α-Al2O3 (R-3c), nearest-neighbor Y(Al)–Zn(Al) pair, charge 0, spin 1/2, about C1 symmetry, nucleus: Zn with 5 O at 1.90 to 2.24 Å, part of the defect, 2.42 Å from the atom with the most spin
functional: r2SCAN on HSE06 geometries
quadrupole coupling eQVzz/h of ⁶⁷Zn: 23.5 MHz
net spin on the atom (in its Voronoi cell): 0.032 electrons

InGaZnO4 (P2/m), vanadium-for-gallium substitution, Ga and Zn ordered in rows, charge 0, spin 1, about Cs symmetry, nucleus: Zn with 4 O at 1.98 to 2.00 Å, 3.18 Å from the atom with the most spin, mean of 2 alike
functional: HSE06
quadrupole coupling eQVzz/h of ⁶⁷Zn: -5.47 MHz
field-gradient asymmetry η: 0.26
net spin on the atom (in its Voronoi cell): 0.003 electrons
net s spin on the atom (in its PAW sphere): 0.002 electrons

diamond cubic Si, nearest-neighbor Zn(Si)–Cr(i) pair, charge +1, spin 3/2, about C3v symmetry, nucleus: Zn with 4 Si at 2.28 to 2.55 Å and 1 Cr at 2.45 Å, part of the defect, 2.45 Å from the atom with the most spin
functional: PBEsol on HSE06 geometries
remark: may be spin-contaminated
quadrupole coupling eQVzz/h of ⁶⁷Zn: -49.3 MHz
net spin on the atom (in its Voronoi cell): -0.058 electrons

BN (F-43m), Zn on B's site, charge +1, spin 1, about C3v symmetry, nucleus: Zn with 4 N at 1.79 to 1.83 Å, part of the defect, 1.83 Å from the atom with the most spin
functional: PBEsol on HSE06 geometries
quadrupole coupling eQVzz/h of ⁶⁷Zn: -35.1 MHz
net spin on the atom (in its Voronoi cell): 0.129 electrons

wurtzite ZnO (P63mc), In on Zn's site next to N on O's site, charge +1, spin 1/2, about C1 symmetry, nucleus: Zn with 3 O at 1.96 to 1.99 Å and 1 N at 1.98 Å, 1.98 Å from the atom with the most spin
functional: r2SCAN on HSE06 geometries
quadrupole coupling eQVzz/h of ⁶⁷Zn: 9.56 MHz
net spin on the atom (in its Voronoi cell): 0.023 electrons